Computed values

Compound; Space group; Case; Method; Remark; Interstitial O–vacancy binding energy without zero-point correction (positive = attractive) [eV]; Zero-point-corrected vacancy binding energy E_bind of interstitial O (ZPE from r2SCAN, positive when binding is favorable) [eV]
RuTi; Pm-3m; O trapped at a vacancy of Ti, O next to 1 Ru and 4 Ti, one Ru atom moved from its own site to a site of Ti; RPBE on rescaled r2SCAN geometries; not checked against measurements; 1.18; 1.17